Formula; Case; Method; Remark; sum of the two in-plane components of the infrared intensity per cell [km/mol]
α-cristobalite SiO2(101) with 4.9 single silanols per nm²; band of the antisymmetric C-H stretch of CH3 bonded to O (6 modes per cell) at the reacting site after the step O-H* + Si(nPr)(OMe)3 → O-Si(OMe)3* + C3H8, 1.6 nm² cell; PBEsol; "not checked against measurements; the product may have lower forms; rough, from few k-points"; 37